Calculated properties

According to HSE06+D3(BJ), a stack of h-BN on monolayer MoS2 (interface #1) (remark: this method missed its lab check) has a valence band offset (VBM of monolayer MoS2 less that of h-BN) of 0.41 eV and a conduction band offset (CBM of h-BN less that of monolayer MoS2) of 3.00 eV.
According to HISS, a stack of HfO2/SiO2 on Si0.5Ge0.5(001) strained to Si (interface 1, the upper (001) face of Si0.5Ge0.5 against SiO2) (remark: one small model of the interface; the alloy is an ordered stand-in; the same calculation in HSE06 missed its lab check) has a valence band offset (VBM of Si0.5Ge0.5 less that of amorphous SiO2) of 5.02 eV and a conduction band offset (CBM of amorphous SiO2 less that of Si0.5Ge0.5) of 2.54 eV.
At the HSE06 level, a stack of SiO2 on Si(110) (model 2) (interface #2) (remark: one small model of the interface; this method missed its lab check) shows a valence band offset (VBM of Si less that of amorphous SiO2) of 3.70 eV and a conduction band offset (CBM of amorphous SiO2 less that of Si) of 2.64 eV.
According to HSE06, GaAs(001)/Al0.25Ga0.75As heterostructure with Al0.25Ga0.75As pseudomorphic to GaAs (interface #2) (remark: the alloy is an ordered stand-in; this method missed its lab check) has a valence band offset (VBM of GaAs less that of Al0.25Ga0.75As) of 0.14 eV.
At the r2SCAN level, a stack of Si3N4 on GaN(1-100) (interface #2) (remark: one small model of the interface; the same calculation in HSE06 missed its lab check) shows a valence band offset (VBM of GaN less that of amorphous Si3N4) of -1.07 eV and a conduction band offset (CBM of amorphous Si3N4 less that of GaN) of 2.26 eV.
According to r2SCAN, a stack of orthorhombic Hf0.5Zr0.5O2(100) on amorphous SiO2 (interface #2) (remark: one small model of the interface; the same calculation in HSE06 missed its lab check) has a valence band offset (VBM of orthorhombic Hf0.5Zr0.5O2 less that of amorphous SiO2) of 0.35 eV and a conduction band offset (CBM of amorphous SiO2 less that of orthorhombic Hf0.5Zr0.5O2) of 1.56 eV.
At the optB86b-vdW level, the ZrS2(1L)/Ga2Se3(1L) stack (polar Ga2Se3, α-In2Se3 prototype) (1×1 ZrS2 overlayer on the sixfold side of a 1×1 polar layer strained to match it, polarization directed away from the overlayer) (remark: not checked against measurements) shows a valence band offset (ZrS2's edge minus the polar layer's) of -0.725 eV, a valence band edge of ZrS2 relative to the vacuum below the polar layer of -5.335 eV, a conduction band offset (ZrS2's edge minus the polar layer's) of -0.573 eV and a conduction band edge of ZrS2 relative to the vacuum below the polar layer of -4.240 eV.
According to TASK, a stack of nitrided SiO2 on Si0.75Ge0.25(110) strained to Si (interface 2) (remark: one small model of the interface; the same calculation in HSE06 missed its lab check) has a valence band offset (VBM of Si0.75Ge0.25 less that of amorphous SiO2) of 3.68 eV and a conduction band offset (CBM of amorphous SiO2 less that of Si0.75Ge0.25) of 4.00 eV.
At the optB86b-vdW level, monolayer WS2 on a polar monolayer of CuInP2S6 (2×2 on 1×1 cells, the polar layer strained to fit, the polar layer's dipole away from WS2, which lies on its side without the Cu) (remark: not checked against measurements) shows a valence band offset (WS2's edge minus the polar layer's) of 0.628 eV, a valence band edge of WS2 relative to the vacuum below the polar layer of -5.476 eV, a conduction band offset (WS2's edge minus the polar layer's) of 1.234 eV and a conduction band edge of WS2 relative to the vacuum below the polar layer of -3.581 eV.
According to HSE06 on r²SCAN+rVV10 geometries, monolayer WSe2 on a polar monolayer of α-In2Se3-type Ga2Se3 (2×2 on √3×√3 cells, rotated by 30°, the polar layer strained to fit, the polar layer's dipole towards WSe2, which lies on its fourfold side) (remark: not checked against measurements) has a valence band offset (WSe2's edge minus the polar layer's) of -0.069 eV, a valence band edge of WSe2 relative to the vacuum below the polar layer of -6.769 eV, a conduction band offset (WSe2's edge minus the polar layer's) of 0.098 eV and a conduction band edge of WSe2 relative to the vacuum below the polar layer of -4.734 eV.
At the r2SCAN level, a stack of SiO2 on Si3N4 (model 2) (interface #2) (remark: one small model of the interface; the same calculation in HSE06 missed its lab check) shows a valence band offset (VBM of amorphous Si3N4 less that of amorphous SiO2) of 2.38 eV and a conduction band offset (CBM of amorphous SiO2 less that of amorphous Si3N4) of 0.43 eV.
At the r²SCAN+rVV10 level, monolayer SnSe2 supported by a polar CuInP2Se6 monolayer (√3×√3 on 1×1, 30° twist, polar layer lattice-matched by strain, its polarization P directed toward SnSe2, contact at its Cu-side surface) (remark: not checked against measurements) shows a valence band offset (SnSe2's edge minus the polar layer's) of -0.404 eV, a valence band edge of SnSe2 relative to the vacuum below the polar layer of -6.578 eV, a conduction band offset (SnSe2's edge minus the polar layer's) of -0.333 eV and a conduction band edge of SnSe2 relative to the vacuum below the polar layer of -5.426 eV.
At the r²SCAN+rVV10 level, the MoSe2(1L)/Ga2Se3(1L) stack (polar Ga2Se3, α-In2Se3 prototype) (2×2/√3×√3 interface, twist θ = 30°, polar sheet strained to commensurability, its P toward MoSe2, contact on its CN = 4 side) (remark: not checked against measurements) shows a valence band offset (MoSe2's edge minus the polar layer's) of -0.329 eV, a valence band edge of MoSe2 relative to the vacuum below the polar layer of -6.773 eV and a conduction band edge of MoSe2 relative to the vacuum below the polar layer of -5.189 eV.
According to HISS, a stack of nitrided SiO2 on the polar faces of 4H-SiC (interface 2, the C face, (000-1), of 4H-SiC against nitrided SiO2) (remark: one small model of the interface; the same calculation in HSE06 missed its lab check) has a valence band offset (VBM of 4H-SiC less that of amorphous SiO2) of 2.62 eV and a conduction band offset (CBM of amorphous SiO2 less that of 4H-SiC) of 2.25 eV.
According to r2SCAN, an a-La2O3 overlayer on an a-SiO2 underlayer (interface #2) (remark: one small model of the interface; the same calculation in HSE06 missed its lab check) has a valence band offset (VBM of amorphous La2O3 less that of amorphous SiO2) of 2.04 eV and a conduction band offset (CBM of amorphous SiO2 less that of amorphous La2O3) of 0.59 eV.
At the HSE06 level, an a-HfO2 overlayer on an a-In3GaZn2O8 underlayer (interface #2) (remark: one small model of the interface; this method missed its lab check) shows a valence band offset (VBM of amorphous In3GaZn2O8 less that of amorphous HfO2) of -0.04 eV and a conduction band offset (CBM of amorphous HfO2 less that of amorphous In3GaZn2O8) of 3.33 eV.